B1 Hf2 Te2 Tl1 [P-3m1]
functional: r2SCAN+rVV10
magnetic moment: 0.00 μB per atom

B4 C1 K1 N3 [P-6m2], neutral N vacancy, at the N-rich extreme
functional: r2SCAN
formation energy: 7.32 eV

Ti7Ir6Pt3N3 [Pm-3m], (210) surface
functional: r2SCAN
surface energy: 2.42 J/m²

(321) vanadium surface [Im-3m]
functional: r2SCAN
surface energy: 2.89 J/m²
measured: V (bcc, Im-3m): mean surface energy 2.5 J/m²

Al1 Au2 Ti1 [Fm-3m]
functional: r2SCAN
volume: 16.5 Å³ per atom

C8 Sn3 Zr9 [R-3m]
functional: r2SCAN
density: 6.91 g/cm³
energy above competing phases: 91 meV/atom
cohesive energy: 6.89 eV/atom
states at Fermi level: 0.23 per eV per atom

O22 S4 Sb3 V1 [P1]
functional: r2SCAN+rVV10
density: 4.13 g/cm³
energy above competing phases: 11 meV/atom
cohesive energy: 4.44 eV/atom

(-212) Ba7 Bi2 Te4 surface [P1]
functional: r2SCAN+rVV10
surface energy: 0.52 J/m²

N2 Si1 Sr1 [C2/c]
functional: r2SCAN
bulk modulus: 141 GPa

Sr4Sn2RuO10 [P21/c]
functional: r2SCAN
remark: the magnetic order is undecided
magnetic moment: 0.12 μB per atom

Zr4O3 [R-3m]
functional: PBEsol
shear modulus: 69 GPa
Young's modulus: 180 GPa

O6 Tl1 Y3 [Ia-3]
functional: HSE06
calculated band gap: 2.81 eV

(210) cubic SrVO3 surface [Pm-3m]
functional: r2SCAN
surface energy: 1.16 J/m²

ordered MnSb0.5As0.5 [P-6m2]
functional: r2SCAN
largest atomic moment: 3.84 μB
magnetisation: 1.11 T
size of the spin polarisation at Fermi level: 5 %
lead of parallel spins over the best other order: 66 meV per magnetic atom

(100) As3 Hf3 K2 P4 Pd9 surface [P21/m], alternate slab termination
functional: r2SCAN+rVV10
surface energy: 0.90 J/m²

Au1 Mg1 O3 Sc1 [P21/m]
functional: HSE06
calculated least direct gap: 2.97 eV
calculated band gap with spin-orbit coupling: 2.72 eV